Computed values

According to r²SCAN, SrBiO(AsO4) (P-1) (for T = 300 K) has a median mean free path of heat-carrying phonons of 28 nm, a median phonon group velocity (heat-carrying modes) of 2.2 km/s and a median τ of heat-carrying phonons of 12 ps.

According to r²SCAN, defect chalcopyrite zinc selenogallate (I-4) has a maximum squared thickness-shear coupling factor of 0.1 %, a maximum effective transverse piezoelectric coefficient e31,f of 0.08 C/m2 and a maximum piezoelectric energy-harvesting figure of merit (FOM) of 0.1 GPa.

At the r2SCAN+SOC level, CdGeAsP (I212121) (remark: The undoped crystal's own electrons and holes change the coefficient by 10 μV/K or more up to 10¹⁸ per cm³ at 900 K, and the second set's often at heavier doping and lower temperature too. Those values hang on the gap, and on giving electrons and holes the same relaxation time. r2SCAN usually makes a gap too narrow. HSE06 gives these bands a gap of 1.07 eV) shows a σaa/τ at zero doping and T = 600 K of 0.0044 ×10¹⁸ per Ω m s, a σaa/τ at zero doping and T = 900 K of 0.074 ×10¹⁸ per Ω m s, an intrinsic electrical conductivity in the b direction divided by the relaxation time at 600 K of 0.0040 ×10¹⁸ per Ω m s, an intrinsic electrical conductivity in the b direction divided by the relaxation time at 900 K of 0.068 ×10¹⁸ per Ω m s, a σcc/τ at zero doping and T = 600 K of 0.0052 ×10¹⁸ per Ω m s and a σcc/τ at zero doping and T = 900 K of 0.083 ×10¹⁸ per Ω m s.

At the r²SCAN level, YCuF5 (C2/c) (for T = 300 K) shows a frequency at which the normalised accumulated lattice thermal conductivity for 100 nm crystallites reaches 50% of 76 cm⁻¹ and a frequency at which the normalised accumulated lattice thermal conductivity for 100 nm crystallites reaches 90% of 311 cm⁻¹.

According to HSE06+SOC, hole-type charge carriers in CdSc2S4 thiospinel has a peak τ-scaled power factor σS²/τ at 300 K of 12 ×10¹⁰ W/(m K² s), a peak τ-scaled power factor σS²/τ at 600 K of 35 ×10¹⁰ W/(m K² s) and a peak τ-scaled power factor σS²/τ at 900 K of 58 ×10¹⁰ W/(m K² s).

At the r2SCAN+U level, inverse weberite MnVF5·2H2O shows an RMS atomic displacement (O, a axis, 298 K) of 0.135 Å, an rms vibrational amplitude of O in the b direction at 298 K of 0.220 Å, a root mean square atomic displacement (O, ∥ c, 298 K) of 0.122 Å, an RMS atomic displacement (H, a axis, 298 K) of 0.173 Å, an rms vibrational amplitude of H in the b direction at 298 K of 0.236 Å and a root mean square atomic displacement (H, ∥ c, 298 K) of 0.179 Å.

According to r²SCAN, DyWO4Cl (C2/m) (for T = 300 K) has a third- to second-order force ratio F3/F2 in percent at classical thermal displacements of 14, a percentage contribution of four-phonon processes to the scattering of heat-carrying phonons of 20 and a tunnelling contribution as a percentage of thermal conductivity of 17.

At the r²SCAN level, KLiTiF6 (P312) shows a vibrational contribution to the free energy at 50 K of 52 meV per atom, a vibrational contribution to the free energy at 100 K of 49 meV per atom, a vibrational contribution to the free energy at 200 K of 36 meV per atom, a vibrational contribution to the free energy at 298 K of 13 meV per atom, a vibrational contribution to the free energy at 600 K of -94 meV per atom and a vibrational contribution to the free energy at 1000 K of -293 meV per atom.

At the r2SCAN+rVV10 level, Cs2Se3 (Cmc2_1) shows an excess energy of the non-polar reference phase over the polar crystal of 123 meV per atom.

According to r2SCAN+SOC, conduction-band electrons in CaP7 (P2_1/c) (remark: The undoped crystal's own electrons and holes change the coefficient by 10 μV/K or more up to 10¹⁸ per cm³ at 900 K, and the second set's often at heavier doping and lower temperature too. Those values hang on the gap, and on giving electrons and holes the same relaxation time. r2SCAN usually makes a gap too narrow. HSE06 gives these bands a gap of 1.62 eV) has a thermopower S with 1e+18 carriers/cm³ at 600 K of -610 uV/K, a thermopower S with 1e+19 carriers/cm³ at 600 K of -413 uV/K, a thermopower S with 1e+20 carriers/cm³ at 600 K of -225 uV/K and a thermopower S with 1e+21 carriers/cm³ at 600 K of -85 uV/K.

At the r2SCAN+U level, perovskite KCoF3 (Pm-3m) shows a magnetic moment of 0.00 μB per atom.

At the r2SCAN+rVV10 level, silver aluminum ditelluride (Pmn2_1) (for T = 300 K) shows a median mean free path of heat-carrying phonons of 16 nm, a median phonon group velocity (heat-carrying modes) of 1.4 km/s and a median τ of heat-carrying phonons of 11 ps.

At the r²SCAN level, K2Ni3S4 (Fddd) shows a frequency of the most intense IR-active phonon of 109 cm⁻¹, a maximum IR mode intensity of 124 km/mol, an IR intensity summed over all modes of 501 km/mol and a highest polar longitudinal optical phonon frequency of 367 cm⁻¹.

At the r2SCAN+rVV10 level, ordered InTe0.5S2.5 (P1) shows a specific heat capacity at constant volume cV (T = 298 K) of 0.354 kJ/(kg K).

At the r2SCAN+U level, KZnCrF6 (P-31c) (for T = 300 K) shows a lattice thermal conductivity of 2.1 W/m·K, a κ_lat without phonon-isotope scattering of 2.1 W/m·K, a phonon thermal conductivity κph in grains of size 100 nm of 1.9 W/m·K, a phononic thermal diffusivity of 0.93 mm²/s, a constant-volume heat capacity of 2.30 MJ/(m³ K) and an anharmonic phonon linewidth as a percentage of phonon frequency (weighted by heat capacity) of 3.4.

According to r2SCAN and r2SCAN+rVV10, Zn3TeSe2 (Cc) has a clamped-ion dielectric permittivity ε(∞) of 6.94, an ionic dielectric constant of 2.87, a RI of 2.63, a n_max − n_min of 0.006, a sub-gap reflectivity R of 0.202 and an electronic polarizability of 23.1 Å³ per formula unit.

At the r²SCAN level, TiRhAs (Pnma) (remark: without LO-TO splitting) shows a highest optical phonon frequency at Γ of 309 cm⁻¹.

According to r²SCAN, LiC5H3O2N4·2H2O (P1) has a refractive index n for polarisation along θ = 76° from z, φ = 42° from x of 1.423, a refractive index n for polarisation along θ = 28° from z, φ = 159° from x of 1.742 and a refractive index n for polarisation along θ = 66° from z, φ = −54° from x of 1.784.

According to HSE06+SOC, hole-type charge carriers in monoclinic rubidium tantalate (remark: The holes are so heavy that they may hop rather than move in bands, which the calculation assumes) has a thermopower S with 1e+18 carriers/cm³ at 600 K of 786 uV/K, a thermopower S with 1e+19 carriers/cm³ at 600 K of 587 uV/K, a thermopower S with 1e+20 carriers/cm³ at 600 K of 389 uV/K and a thermopower S with 1e+21 carriers/cm³ at 600 K of 189 uV/K.

According to r2SCAN+SOC, hole-type charge carriers in ordered GaAs0.875P0.125 (F-43m) has a highest power factor normalised by the relaxation time at 300 K with a Seebeck coefficient of magnitude no less than 100 microvolts per K of 6.4 ×10¹⁰ W/(m K² s) and a highest power factor normalised by the relaxation time at 600 K with a Seebeck coefficient of magnitude no less than 100 microvolts per K of 30 ×10¹⁰ W/(m K² s).

According to r2SCAN+SOC, Y4C7 (P2_1/c) (remark: The undoped crystal's own electrons and holes change the coefficient by 10 μV/K or more up to 10¹⁹ per cm³ at 300 K, up to 10²⁰ at 600 K and up to 10²⁰ at 900 K, and the second set's often at heavier doping and lower temperature too. Those values, of which some even have their sign reversed, hang on the gap, and on giving electrons and holes the same relaxation time. r2SCAN usually makes a gap too narrow. HSE06 gives these bands a gap of 0.33 eV) has a ni(300 K) of 3.3e+18 cm⁻³, a ni(600 K) of 1.5e+19 cm⁻³ and a ni(900 K) of 3.7e+19 cm⁻³.

According to HSE06+SOC, hole-type charge carriers in Zn2InO2(PO4) (C2/c) has a thermopower S with 1e+18 carriers/cm³ at 600 K of 789 uV/K, a thermopower S with 1e+19 carriers/cm³ at 600 K of 591 uV/K, a thermopower S with 1e+20 carriers/cm³ at 600 K of 394 uV/K and a thermopower S with 1e+21 carriers/cm³ at 600 K of 201 uV/K.

At the HSE06+SOC level, conduction-band electrons in Zn2OSe (I-42d) shows a thermopower S with 1e+18 carriers/cm³ at 600 K of -348 uV/K, a thermopower S with 1e+19 carriers/cm³ at 600 K of -165 uV/K and a thermopower S with 1e+20 carriers/cm³ at 600 K of -50 uV/K.

At the r2SCAN+SOC level, Rb2PtC2 (P-3m1) (remark: The undoped crystal's own electrons and holes change the coefficient by 10 μV/K or more up to 10¹⁹ per cm³ at 900 K, and the second set's often at heavier doping and lower temperature too. Those values hang on the gap, and on giving electrons and holes the same relaxation time. r2SCAN usually makes a gap too narrow. HSE06 gives these bands a gap of 1.49 eV) shows a σaa/τ at zero doping and T = 600 K of 0.00067 ×10¹⁸ per Ω m s, a σaa/τ at zero doping and T = 900 K of 0.019 ×10¹⁸ per Ω m s, a σcc/τ at zero doping and T = 600 K of 0.0097 ×10¹⁸ per Ω m s and a σcc/τ at zero doping and T = 900 K of 0.31 ×10¹⁸ per Ω m s.